First-principles data

At the PBE level, delta′-niobium nitride ((0001) in-plane biaxial strain of +1.2%) shows an electronic DOS in a window of about ±0.2 eV centered on the Fermi energy of 0.212 states/eV per atom and a Fermi velocity averaged over the Fermi surface of 4.911 10⁵ m/s.